Calculated properties

HSE06 gives tetragonal Rb2CoF4 (space group I4/mmm) a net moment of 0.43 μB/atom. HISS predicts that orthorhombic MgPd2(001) (space group Pnma) (12.2 Å film) (remark: doubtful) has a density of states within about 0.2 eV of the Fermi level of 0.235 states/eV per atom. HSE06+D3(BJ) predicts that NbMoS3Se (space group Pm) has a density of states within about 0.2 eV of the Fermi level of 0.352 states/eV per atom. HSE06+D3 gives a sheet of InSiTe3 (space group P-31m) (1 layer) a mean distance to the nearest neighbour of 2.563 Å, a height between the outermost atoms of 3.772 Å and a lattice constant a of 7.055 Å. PBEsol gives LiCu3Cl4 (space group I-42m) a volume of 19.1 Å³/atom. LAK gives As substituting for Si (site 3 of 5) in NbW4Si10 (space group I4/mmm) (10% As) a density of states within about 0.4 eV of the Fermi level of 0.199 states/eV per atom. rMS-RPBEl predicts that rhombohedral ordered In0.875Ga0.125Se (space group R3m) has a hole mass (harmonic mean over directions) of 0.262 m_e. r2SCAN predicts that tetragonal TiPtAuCu(100) (space group I-4m2) (7.8 Å film) has a work function of 5.04 eV. HSE03 gives a free-standing 2D crystal of MnSbTe a largest spin moment on one atom of 3.660 μB. HSEsol predicts that the (101) surface of NbW4Mo5 (space group P4/mmm) (9.3 Å film) has a work function of 3.86 eV. PBEsol gives a (001) film of VPt3 (about 9 Å thick ({0001} on the underlying hexagonal axes), with Rh for the outermost Pt) a density of states within about 0.2 eV of the Fermi level of 1.201 states/eV per atom. r2SCAN+rVV10 gives the (100) surface of Ta2NbWRu2 (space group Cmmm) (8.9 Å film) a density of states within about 0.2 eV of the Fermi level of 0.759 states/eV per atom. TM predicts that hexagonal PtCu3(0001) (space group P6_3/mmc) (4.2 Å film) (remark: doubtful) has a density of states within about 0.2 eV of the Fermi level of 0.456 states/eV per atom. HSE06 gives orthorhombic La2NiSn4(110) (space group Amm2) (8.0 Å film) (remark: doubtful: it includes the strain energy of another functional's geometry) a surface energy of 1.02 J/m2. r2SCAN+D3(BJ) gives NaLaTiO4 (space group P4/nmm) a calculated widest gap near the Fermi level of 3.059 eV and a calculated gap between filled and empty levels of 3.059 eV. HSE06+D3 gives a free-standing 2D crystal of monoclinic HfTeSe4 (space group C2/m) (2 layers) (remark: doubtful: the k-points may have missed a band edge, or a crossing of bands) a mean electron mass of 0.21 m_e.